Calculated properties

[RPBE//rev-vdW-DF2] NO adsorbed on the (111) face of rhodium with an existing adlayer of 1.9 acac/nm², 1.57 nm² cell, acac: acetylacetonate (remark: the same calculation in rev-vdW-DF2 missed its lab check on clean surfaces; the clean surface's cell may differ in width): weakening of adsorption relative to the clean surface (positive if weaker) = 0.07 eV
[DD-PBE0] fluorine substituting for oxygen in amorphous indium zinc oxide with In:Zn = 1:5 (remark: a learned potential made the glass; not checked against measurements; the sites that gave a value needn't be typical; some of the neutral vacancies are shallow in r2SCAN, and may ionise in a larger cell): standard deviation over sites of the Fermi level, counted upwards from the conduction band minimum, at which the ion takes two electrons and parts into a neutral O vacancy and a distant ion (charge +1) = 0.28 eV
[r2SCAN+rVV10] pristine monoclinic HfO2(001), surface O atom (bonded to 4 Hf; 2.9 Å below the adsorbate-free surface's top heavy atom) beside reacted B2H6 (split into BH2 (on Hf and O) and BH4 (on Hf)), adsorption density 0.95 nm⁻² (remark: the surface is metastable, as it has a lower form; other products may be lower): smallest bond length d(O–Hf) = 2.08 Å, longest O-Hf bond distance = 2.74 Å
[PBE0-D3(BJ)//ωB97X-D3(BJ)] gas-phase dissociation GeCl3(hfac) → GeCl2(hfac) + Cl, hfac: hexafluoroacetylacetonato (remark: not checked against measurements): bond dissociation energy at 0 K = 2.80 eV
[r2SCAN] Mn occupying Ni sites at the coincidence-lattice interface of NiAl(110) against Si-terminated SiC(111) of the 3C polytype, one solute atom per 1.16 nm², with SiC strained 1.4% and -0.6% to fit a 10:14 surface-cell match at 10.9° rotation (remark: not checked against measurements; an idealized interface, with no sites tried inside the SiC): solute binding energy at the most stable site relative to a substitutional site in bulk NiAl, negative if bound = -1.02 eV
[HSE06 on r2SCAN geometries] amorphous In-Ga-O with In:Ga = 3:1, In atom (bonded to 6 O; 2.93 Å from the defect) at interstitial H (charge +1; as a hydroxyl; nearest metals In at 2.4 Å, In at 2.4 Å, In at 2.8 Å, In at 2.9 Å and In at 2.9 Å) (remark: such values missed their lab check, which had only other elements; a learned potential made the glass): QCC C_Q for In-115 = 156 MHz
[RPBE//rev-vdW-DF2] reaction Zr(CH3CH(CH2)CH3)Cp2Cl* + H* → ZrCp2Cl* + CH3CH(CH3)CH3* on Al-terminated D023-ZrAl3(110) (remark: this method puts whole depositions too far uphill): reaction energy at infinite separation of the adsorbed species = -1.00 eV
[DD-PBE0 on r2SCAN geometries] an extra Ni atom in amorphous Al3O3N, charge 0, mean over cells' lowest sites (remark: not checked against measurements; a learned potential made the glass): solution energy referenced to the isolated Ni atom = -1.35 eV
[harmonic transition-state theory on optB88-vdW//rev-vdW-DF2] elementary step HCHO* → HCO* + H* over Ru(0001) in the presence of 1.3 adsorbed PhEt molecules per nm², 1.59 nm² cell, PhEt: ethylbenzene (remark: the same calculation in rev-vdW-DF2 missed its lab check on clean surfaces' barriers; an adsorbed state may be short-lived): log10(k_rev/s⁻¹) at 300 °C, per site at unit coverages = 7.8
[r2SCAN on r2SCAN+rVV10 geometries] bare AlN (10-10) substrate, reacted GeH4 (split into GeH3 (on N) and H (on Al)), adsorption density 1.08 nm⁻² (remark: other products may be lower): E_vac(with adsorbate) − E_vac(without adsorbate) = -0.07 eV
[r2SCAN] near-interface V_Ge for HfO2/SiO2 on Si0.75Ge0.25(001) with the in-plane lattice constant of Si, 3.1 Å from interface 4 toward the Si0.75Ge0.25 bulk, bottom (001) Si0.75Ge0.25/SiO2 boundary, bonds to 2 Ge + 2 Si (remark: one site in one model; not converged with the cell's size; the same calculation in HSE06 missed its lab check): U_eff = E(q+1) + E(q−1) − 2E(q) at q = 0 = 0.29 eV, U_eff = E(q+1) + E(q−1) − 2E(q) at q = -1 = 0.26 eV
[r2SCAN+rVV10] (001) SrTiO3/SrHfO3 perovskite SL, cation planes per layer: 3/1, stress: zero, SG Pc (remark: not checked against measurements; its symmetry isn't settled): normalized projection of the VBM onto O atoms = 0.98, proportion of the conduction band edge derived from titanium states = 0.90, proportion of the conduction band edge derived from oxygen states = 0.07
[ωB97M-V/SMD//B3LYP-D4] aqueous-phase scission of the silicon–oxygen bond in Si(OH)3-OSi(OH)2F (a molecular model for SiO2) by the F⁻ ion, 3 extra explicit H2O, [etchant] = 1 M, associative pathway (remark: this method missed its lab check): Gibbs energy of activation at 25 °C taken as the largest increase from the reactants or any preceding minimum = 46.3 kJ mol⁻¹, common logarithm of the transition-state theory (TST) rate per bond per second in 1 molar etchant at 25 °C = 4.7, per-bond log_10(k_TST/L mol⁻¹ s⁻¹) at 25 °C in the dilute limit = 5.7
[r2SCAN] amorphous Ga-Zn-O with Ga:Zn = 1:5, Ga atom (bonded to 4 O; 2.49 Å from the defect) at an O vacancy holding two H (charge +2; as one H on metal and a hydroxyl; the missing O was bonded to 4 Zn; nearest metals Zn at 1.9 Å, Zn at 2.0 Å, Zn at 2.4 Å, Zn at 2.7 Å and Zn at 3.5 Å) (remark: such values missed their lab check; a learned potential made the glass; the sign means little, as η is near 1): ⁷¹Ga C_Q = 14.4 MHz, quadrupole asymmetry parameter η = 0.92
[r2SCAN ΔSCF on r2SCAN+rVV10 geometries] SiO2 (amorphous, 4.1 surface OH per nm²), C atom (in C6H16NSi; bonded to 2 H, N and C; one of 2 alike) of the adsorbed product of the step O-H* + SiMe3(NEt2) → O-SiMe2(NEt2)* + CH4, adsorption density 0.69 nm⁻² (remark: not checked against measurements; one small patch, and a learned potential made the glass; the surface is metastable, as it has a lower form; the product may have lower forms): core-level C 1s binding-energy shift (relative to C bonded to 2 H, N and C in gaseous SiMe3(NEt2)) = -0.05 eV
[r2SCAN + T-matrix and Boltzmann transport] monoclinic ZrO2, vacancy on the O sublattice, 3-fold O site, q = 0, 1e20 cm⁻³ defects, isotropic average (remark: this method missed its lab check; the change in the bonds probably reaches beyond the atoms calculated; the host's anharmonic force constants fit less well than usual; a lower structure may have been missed; this charge state may not be the stable one): phonon heat conductivity at a temperature of 200 K = 14.5 W/m-K, phonon heat conductivity at a temperature of 400 K = 7.37 W/m-K, phonon heat conductivity at a temperature of 600 K = 5.19 W/m-K
[RPBE] a single Ru adatom at a close-packed step of V(110) (remark: the same calculation in r2SCAN+rVV10 missed its lab check on metal adatoms; the program warned about an electronic state): adatom adsorption energy at the lower step edge, referenced to the isolated atom (negative if bound) = -6.739 eV
[r2SCAN on HSE06 geometries] c-In2O3, substitutional magnesium on the indium site paired with substitutional molybdenum on the indium site, charge +1, spin 1/2, on the In site with 6 O at a mean 2.18 Å and the In site with 6 O at a mean 2.19 Å, about C1 symmetry, nucleus: In with 6 O at 2.12 to 2.29 Å, 3.34 Å from the atom with the most spin (remark: the sign means little, as η is near 1): e²Qq/h of ¹¹⁵In = -109 MHz
[r2SCAN] a Si vacancy with added 2 H near the interface of nitrided SiO2 on 4H-SiC(11-20), 2.2 Å into the 4H-SiC from interface 1 (remark: one site in one model; this method missed its lab check): length of the C-H bond, charge -1 = 1.091 Å, harmonic wavenumber of the C-H stretching vibration for charge state -1 = 3075 cm-1, C-H stretching-mode wavenumber including anharmonicity, charge state -1 = 2943 cm-1, harmonic C–deuterium stretch wavenumber, q = -1 = 2258 cm-1, anharmonic C-D LVM wavenumber, q = -1 = 2186 cm-1
[PBEsol on HSE06 geometries] 4H-SiC, carbon-on-silicon antisite defect paired with substitutional vanadium on the silicon site, 4H polytype, charge 0, spin 1/2, on the quasi-cubic site of Si and the quasi-cubic site of Si, about C1 symmetry, nucleus: Si with 4 C at 1.87 to 1.89 Å, 3.14 Å from the atom with the most spin: atomic spin population (Voronoi partitioning) = 0.012 electrons
[r2SCAN on r2SCAN+rVV10 geometries] Si(100)-(2×1):H with H–Si–Si–H dimers, C atom (in C5HCuF6O2; bonded to H and 2 C) of the adsorbed product of the step Si-H* + Cu(hfac)2 → Si-Cu(hfac)* + Hhfac, adsorption density 0.85 nm⁻² (remark: the product may have lower forms): Bader charge on C in the ground state = -0.01 e, atoms-in-molecules (AIM) charge on C with the core vacancy present and its charge counted = -1.21 e, Bader electron gain ΔN of the adsorbate in response to core ionization (overestimates the transferred charge) = 0.23
[r2SCAN+rVV10] bulk SnO2 (P42/mnm), etch reaction SnO2(s) + 4 Htfac(g) → Sn(tfac)4(g) + 2 H2O(g) (tfac = trifluoroacetylacetonate): overall ΔE per removed atom = 0.74 eV
[harmonic transition-state theory on optB88-vdW//rev-vdW-DF2] surface step HfCl* + H* → Hf* + HCl* on the Hf/N-terminated HfN(100) surface (remark: the same calculation in rev-vdW-DF2 missed its lab check on barriers; freeing the products takes more than this barrier; a lower minimum lies just before the saddle; only an estimate, as no saddle converged; a reactant or product has no intact minimum): log₁₀(k1/s⁻¹), forward step, per site with θ = 1 for each adsorbed reactant, T = 200 °C = -21.2, log₁₀(k1/s⁻¹), forward step, per site with θ = 1 for each adsorbed reactant, T = 300 °C = -14.8, log₁₀(k1/s⁻¹), forward step, per site with θ = 1 for each adsorbed reactant, T = 400 °C = -10.4
[HSE06 ΔSCF on r2SCAN+rVV10 geometries] bare, unpassivated (101) surface of the anatase polymorph of TiO2, surface Ti atom (bonded to 5 O, and to F of the adsorbate; 0.9 Å below the adsorbate-free surface's top heavy atom; one of 2 alike) beside reacted hexafluorobutadiene (rearranged), adsorption density 0.86 nm⁻² (remark: its lab check passed, but had no case like this; its calibration, in a metal, may not carry over; other products may be lower; less sure for a transition metal in a compound): Ti 2p3/2 binding energy (referenced to the vacuum level of the adsorbate-free surface, calibrated to one measured line) = 463.52 eV
[RPBE//r2SCAN+rVV10] Si(111) with H termination away from the reaction site, reaction I* + H* → HI(g) (recombinative desorption) at two neighbouring top atoms (Si-I and Ge-H), cell cross-section 1.15 nm² parallel to the surface (remark: not checked against measurements): ΔE_rxn (separated products) = 2.48 eV
[r2SCAN+rVV10] otherwise clean GaN(10-10) containing one Mg in the nearest equivalent top site not bonded to the site, reaction H* + H* → H2(g) (recombinative desorption) at two bonded surface atoms (Ga-H and N-H), cell cross-section 1.32 nm² parallel to the surface (remark: this method missed its lab check on barriers): activation energy = 2.33 eV, Ea,rev (from adsorbed products) = 0.70 eV
[HISS] Si dangling bond back-bonded to three Si atoms near the Al2O3/Si(001) interface, 0.5 Å into the Si from interface 2, the lower (001) face of Si against Al2O3, total charge 0, reaction: among the atoms of Si• + HCl, a step that breaks O-H (remark: one path at one site in one model; an end point may not be fully relaxed; the path dips below its end; not checked against measurements): final-state energy, EFS, with the bare neutral dangling bond and HCl in the gas phase as the energy zero = 0.46 eV
[r2SCAN+rVV10] (Mg, Ta) co-doped monoclinic HfO2 (P21/c) with 3.12% Mg and 6.25% Ta on the cation sites, zero stress, one Hf29Ta2MgO64 special quasirandom structure (SQS) (remark: not checked against measurements): bulk modulus (Voigt–Reuss–Hill average) = 188 GPa, Hill-averaged shear modulus = 102 GPa
[r2SCAN+rVV10] single silver adatom on tungsten (110) subjected to 3% in-plane biaxial compression: shortest adatom–W bond length at the saddle point of the hop with the lowest activation energy = 2.70 Å, height above the topmost atom of the clean surface at the saddle point of the lowest-barrier hop = 2.34 Å, Bader charge at the transition state of the lowest-barrier hop = -0.11 e, size of the adatom's Hirshfeld spin moment at the activated state of the easiest hop = 0.00 μB
[r2SCAN] Al impurity at the coincidence interface of (110)-oriented Mo and (0001)-oriented Ti, area per solute 1.05 nm², surface cell ratio 15:14, relative rotation 0.4°, residual Ti strain 1.4% / -0.6% (remark: this method missed its lab check; an idealized interface, with no sites tried inside the Ti; the partner has distorted; a lower, rearranged form isn't counted; may depend strongly on the coverage; the host has moments that may be an artifact): Rice-Wang ΔW_sep per solute, solute retained on the cleaved Ti surface (< 0 embrittling) = 1.14 eV, work of separation with solute minus that without, per area (solute on the Ti side of the fracture) = 0.17 J/m^2
[r2SCAN on HSE06 geometries] alpha-Al2O3, substitutional hafnium on the aluminum site paired with substitutional lanthanum on the aluminum site, charge 0, spin 1/2, about C3 symmetry, nucleus: O with 3 Al at 1.84 to 1.98 Å and 1 Hf at 2.06 Å, 2.06 Å from the atom with the most spin, mean of 3 alike (remark: in a test radical the isotropic part was over 25% off the all-electron value): ¹⁷O Fermi contact term = -1.64 MHz, ¹⁷O anisotropic HFCC A_aniso (A∥ = A_iso + 2A_aniso) = -2.48 MHz
[optB88-vdW//rev-vdW-DF2] reaction AlH2(N(CH3)3)* → AlH2* + N(CH3)3* on Al/Cu-terminated η2-CuAl(001) (axes b < c < a) (remark: this method puts whole depositions too far uphill): reaction energy at infinite separation of the adsorbed species = 0.00 eV